{"compound": "a-InGaZnO₄ obtained at a quenching rate of 3 K ps⁻¹", "system": "Zn atom (with a share of the trapped electrons; neighbours O at 1.95, 1.97 and 2.02 Å; nearest metal Ga at 2.54 Å; 1.49 Å from the defect) at an O vacancy (charge 0; the missing O was bonded to 1 In, 1 Ga and 2 Zn; nearest metals Ga at 1.5 Å, Zn at 1.5 Å, In at 2.2 Å, Zn at 2.5 Å and Zn at 3.6 Å)", "method": "LAK ΔSCF on r²SCAN geometries", "remark": "not checked against measurements; a learned potential made the glass", "XPS chemical shift ΔE_b of the Zn 2p level relative to its mean in the defect-free film [eV]": -0.06}